[MS-PBEl] C7H4I2Se [P2_1/m] (remark: doubtful: it includes the strain energy of another functional's geometry): formation energy per atom = 0.23 eV per atom
[mBEEF] In2AuAsS2 [I-4m2]: formation energy per atom = -0.31 eV per atom
[BEEF-vdW] TaLaMgBaO6 [F-43m]: formation energy per atom = -3.14 eV per atom
[r²SCAN+rVV10] Ge3Pb2C3 [P-6m2]: formation energy per atom = 2.05 eV per atom